compound  symmetry  system  theory  remark  result
Ga-Zn-O in the amorphous phase (Ga:Zn at. ratio 1:5)  -  O atom (bonded to 1 Ga and 3 Zn; 2.89 Å from the defect) at interstitial H (charge -1; as H on metal; nearest metals Zn at 1.6 Å, Zn at 1.7 Å, Zn at 2.5 Å, Zn at 3.0 Å and Ga at 3.0 Å)  HSE06 on r2SCAN geometries  such values missed their lab check; a learned potential made the glass; usually not the lowest form at this charge; includes a lasting rearrangement of the glass  quadrupole coupling C_Q of ¹⁷O 3.83 MHz
N$_{2}$H$_{4}$* dissociation into NH$_{2}$NH* + H* on the Mo(110) surface at an acac coverage of 2.3 nm⁻²  -  1.75 nm² cell, acac: acetylacetonate  rev-vdW-DF2  this method missed its lab check on clean surfaces' barriers; the layer has a lower arrangement that the search missed; any barrier to entering the layer is left out  energy of the transition state relative to the gas-phase reactant -0.79 eV
θ-tantalum nitride  -  Sn-vacancy pair (Sn$_{Ta}$–V$_{Ta}$), ground-state configuration along the migration path  DFT (r2SCAN)  a rival form or path lies close; not checked against measurements  relaxation volume 1.6 Å³
amorphous-phase Ga$_{2}$O$_{3}$  -  Ga atom (bonded to 5 O at 1.79 to 2.13 Å), sample 7, generated by quenching, no defect introduced  HSE06 on r2SCAN geometries  such values missed their lab check; a learned potential made the glass  quadrupole coupling C_Q of ⁷¹Ga -33.9 MHz
Mg/W co-substituted GaN in the layered hexagonal phase, kept flat, with cation-site fractions of 6.25% and 2.08%, respectively  -  fully relaxed Ga$_{44}$Mg$_{3}$WN$_{48}$ supercell, one special quasi-random structure  r2SCAN+rVV10  not checked against measurements  energy relative to the wurtzite phase 412.8 meV per formula unit
reaction AlH(CH3)2* → Al(CH3)2* + H* on Al-terminated γ-TiAl(110) precovered with 7.3 I per nm²  -  1.37 nm² surface supercell  harmonic transition-state theory on r2SCAN+rVV10//rev-vdW-DF2  the same calculation in rev-vdW-DF2 missed its lab check on clean surfaces' barriers; the layer has a lower arrangement that the search missed; the surface itself rearranges; counts from the reactant's rearranged layer; the search may have missed a lower arrangement of the layer; may include a further rebuilding of the surface; the barrier may be too low, as DFT didn't follow the whole path; any barrier to entering the layer is left out; the slab's lower magnetic state isn't used  log10 of the reaction probability per collision from the gas (300 °C, if the layer doesn't block it) -0.1
clean Si(111)-(2×2) adatom–rest-atom surface  -  C atom (bonded to H and 2 C) of intact adsorbed acetylacetone (enol), coverage 0.65 × 10¹⁴ cm⁻²  r2SCAN ΔSCF on r2SCAN+rVV10 geometries  not checked against measurements; the real surface's full reconstruction is left out; at best metastable, as a reacted form is lower  core-level C 1s binding-energy shift (relative to C bonded to H and 2 C in gaseous Hacac) -1.22 eV; initial-state part of the C 1s shift (relative to C bonded to H and 2 C in gaseous Hacac) 0.78 eV; final-state (screening) part of the C 1s shift (relative to C bonded to H and 2 C in gaseous Hacac) -2.00 eV
bixbyite indium oxide  -  O-O pair (O$_{i}$–O$_{i}$), charge -2, C1 symmetry, atom: the defect's O nearest to In, with 4 In and 6 O as neighbours  DFT (r2SCAN)  -  on-site force constant (stiffest axis, with all other atoms held) 17.8 eV/Å²; on-site force constant (middle axis, with all other atoms held) 16.8 eV/Å²; on-site force constant (softest axis, with all other atoms held) 11.7 eV/Å²
H interstitial in an amorphous In-Si mixed oxide (In:Si = 5:1 by moles of metal)  -  sample-averaged, E$_{F}$ = CBM, ½H$_{2}$ reference  DD-PBE0  a learned potential made the glass; the activation energy is too high, to judge by measurements on In-Ga-Zn oxides  lowest formation energy plus long-range migration barrier (charge +1) 0.43 eV
Si$_{3}$N$_{4}$(0001) (β phase, clean surface)  -  band of the rock of CH3 bonded to Si (the 3rd highest in wavenumber of 3 such; one mode per cell) at the reacting site after the step SiMe3(NMe2) → SiMe3* + NMe2*, 1.5 nm² supercell  r2SCAN+rVV10  not checked against measurements; the product may have lower forms  infrared intensity (per cell, field normal to the surface) 0.7 km/mol
Ge(100)-(2×1), with one OH and one H on each dimer, and every OH on the same side of the row  -  reaction O-H* + SiCl4 → O-SiCl3* + HCl (first ligand exchange), 1.28 nm² cell  transition-state theory on ωB97M-V//r2SCAN+rVV10  r2SCAN+rVV10 missed its lab check on barriers  log10 of the rate constant of crossing the barrier in s⁻¹ (from the adsorbed state, 300 °C) 10.3; log10 of the rate constant of crossing the barrier in s⁻¹ (from the adsorbed state, 400 °C) 10.7
SiClI$_{3}$* → SiI$_{3}$* + Cl* on the Si-terminated (10$\bar{1}$1) surface of hexagonal MoSi$_{2}$  -  -  RPBE//rev-vdW-DF2  the surface itself rearranges  energy of the transition state relative to the gas-phase reactant 1.39 eV
MgCl2(10-14)  -  ligand transfer Cl* + Htfac → tfac* + HCl (tfac = trifluoroacetylacetonate), which hands tfac to a top Mg atom (originally bonded to 5 Cl), 1.56 nm² cell  RPBE//r2SCAN+rVV10  not checked against measurements  adsorption energy before reaction (negative if bound) -0.04 eV; reaction energy (from the separated reactants to the separated products) 0.43 eV; reaction energy (from the separated reactants to the adsorbed products, before desorption) 0.66 eV
3C-SiC:Mn (F-43m, [Mn] = 1.5×10²¹ cm⁻³, 3.12% of C sites)  -  supercell with periodic neutral dopants, lattice constants from r2SCAN for the undoped host, m site, no spin-orbit  DFT (r2SCAN)  not checked against measurements; another form is close in energy, and other methods may prefer it; the valence band edge is ill-defined  calculated mean energy of the lowest minority-spin Mn d level in the gap (above the valence band edge) 0.23 eV; calculated bottom of the lowest minority-spin Mn d level in the gap (above the valence band edge) 0.030 eV; calculated top of the lowest minority-spin Mn d level in the gap (above the valence band edge) 0.400 eV; filling of the lowest minority-spin Mn d level in the gap 100 %; share on Mn of the lowest minority-spin Mn d level in the gap 51 %
α-Al$_{2}$O$_{3}$(1$\bar{1}$02) (initially bare) after replacement of 0.8 O/nm² with 2 F per O  -  reaction O(surface) + F2(g) → 2 F(surface) + 1/2 O2(g), surface unit cell of 1.22 nm²  HSE06//r2SCAN+rVV10  not checked against measurements  mean reaction energy (from zero up to this coverage) -5.15 eV
h-boron nitride  -  Si-vacancy pair (Si$_{B}$–V$_{B}$), at the measured lattice, charge -1, spin 1/2, about C1 symmetry, nucleus: N with 2 B at 1.42 to 1.58 Å and 1 Si at 1.64 Å, part of the defect, 2.81 Å from the atom with the most spin  r2SCAN on HSE06 geometries  -  quadrupole coupling eQVzz/h of ¹⁴N -2.46 MHz; net spin on the atom (in its Voronoi cell) 0.005 electrons
the transition state of the gas-phase protolysis WH2Cp2 + CH3C(O)OH → WH2(CH3C(O)O)Cp + CpH  -  singlet path  ωB97X-D3(BJ)  -  W-C distance (breaking bond) 2.19 Å; W-C Mayer bond order (breaking bond) 2.52; H-O distance (breaking bond) 1.95 Å; H-O Mayer bond order (breaking bond) 0.00; W-O distance (forming bond) 2.93 Å; W-O Mayer bond order (forming bond) 0.22
magnesium and molybdenum co-doped tetragonal-phase HfO$_{2}$ (P42/nmc), at 6.25% and 6.25% of cation sites, respectively  -  fully relaxed Hf$_{28}$Mg$_{2}$Mo$_{2}$O$_{64}$ supercell, one special quasi-random structure  DFT (r2SCAN)  not checked against measurements; the tetragonal cell is distorted, and is tetragonal only on average  shortest edge of the pseudocubic cell 5.066 Å; middle edge of the pseudocubic cell 5.071 Å; longest edge of the pseudocubic cell 5.188 Å
hydroxylated anatase TiO$_{2}$(001) at a terminal OH coverage of 4.7 nm⁻²  -  C atom (in C11H18OTi; bonded to 3 H and C; one of 5 alike) of the adsorbed product of the step O-H* + O-Ti(C5Me5)(OMe)2* → (O)2Ti(C5Me5)(OMe)* + MeOH (earlier: Ti(C5Me5)(OMe)3 binds at O-H and loses OMe as MeOH), coverage 0.78 × 10¹⁴ cm⁻²  r2SCAN ΔSCF on r2SCAN+rVV10 geometries  not checked against measurements; the real surface's full reconstruction is left out; the product may have lower forms  core-level C 1s binding-energy shift (relative to C bonded to 3 H and C in gaseous Ti(C5Me5)(OMe)3) -0.01 eV; initial-state part of the C 1s shift (relative to C bonded to 3 H and C in gaseous Ti(C5Me5)(OMe)3) 0.89 eV; final-state (screening) part of the C 1s shift (relative to C bonded to 3 H and C in gaseous Ti(C5Me5)(OMe)3) -0.90 eV
nitrogen dangling bond with three Ga neighbours plus an added Cl atom, near the interface of Si$_{3}$N$_{4}$ grown on the polar faces of Al$_{0.25}$Ga$_{0.75}$N  -  interface 2 (Si$_{3}$N$_{4}$ on N-polar Al$_{0.25}$Ga$_{0.75}$N(000$\bar{1}$)), 1.0 Å into the Al$_{0.25}$Ga$_{0.75}$N  HISS  one site in one model; the site was built around H, so may be tight; a lower structure may be missing; the passivant doesn't stay bonded at the defect; the defect moves or rebonds away from this site; not checked against measurements  binding energy (positive if bound) relative to a free Cl atom (charge -1 before and after) -0.44 eV; binding energy (positive if bound) relative to a free Cl atom (Fermi level at the CBM of Al0.25Ga0.75N) 2.04 eV
silicon carbide  F$\bar{4}$3m, cubic  fully relaxed (001)[100] shear deformation  DFT (r2SCAN)  -  volume change (at 1.4% shear strain) 0.0 %; volume change (at 3.5% shear strain) 0.1 %; volume change (at 7% shear strain) 0.2 %; volume change (at 10.5% shear strain) 0.5 %; volume change (at 14% shear strain) 0.9 %; volume change (at 17.5% shear strain) 1.4 %
amorphous In-Ga-Zn-O (In:Ga:Zn = 2:1:2)  -  O atom (bonded to 1 In and 3 Zn; 3.11 Å from the defect) at an O vacancy holding one H (charge -1; as H on metal; the missing O was bonded to 2 In and 2 Zn; nearest metals In at 2.0 Å, Zn at 2.0 Å, In at 2.1 Å, Zn at 2.3 Å and Ga at 3.4 Å)  LAK on r2SCAN geometries  such values missed their lab check; a learned potential made the glass; it may ionize in a larger cell; metals trap two of the electrons, and in HSE06 such forms are almost never as stable as charge +1  quadrupole coupling C_Q of ¹⁷O -2.81 MHz
cubic diamond (carbon)  -  substitutional Pd (Pd$_{C}$), charge -2, spin 1, about C3v symmetry, nucleus: C with 4 C at 1.54 to 1.56 Å, 2.97 Å from the atom with the most spin, mean of 3 alike  hybrid DFT (HSE06)  -  principal ¹³C hyperfine value (smallest in size) 4.60 MHz; principal ¹³C hyperfine value (middle in size) 5.98 MHz; principal ¹³C hyperfine value (largest in size) 6.14 MHz; core-polarization part of the isotropic ¹³C hyperfine coupling -0.90 MHz
aqueous [Ru(NO3)2(OH)(H2O)3]  -  octahedral, doublet, ligand bound by 2 O; ligand, in any protonation state: nitrate  B3LYP-D4/C-PCM with no outer waters  -  O-H bond length of the most positive H 0.974 Å; zero-point energy 325.0 kJ/mol; coordination number of Ru 6